transition-state theory on rev-vdW-DF2//r²SCAN+rVV10 gives the reaction O-H* + RuCp2 → O-Ru(C5H5)* + CpH (RuCp2 = bis(cyclopentadienyl)ruthenium) at a full inhibitor layer of (dimethylamino)trimethylsilane (bound by SiMe3(NMe2) + H* → SiC3H9* + C2H7N; 0.7 per nm²) on methylated amorphous SiO2 (a model of SiOCH), with 2.8 Si-CH3 and 1.4 OH per nm² (1.45 nm² cell, gas at 10 Pa) (remark: not checked against measurements; one patch of a glass that a learned potential made; the slab may have a lower form; with estimated vibrations) a log10 of the net rate per site in s⁻¹, ignoring competing reactions (150 °C) of -25.5, a log10 of the net rate per site in s⁻¹, ignoring competing reactions (250 °C) of -19.8 and a log10 of the net rate per site in s⁻¹, ignoring competing reactions (350 °C) of -16.0.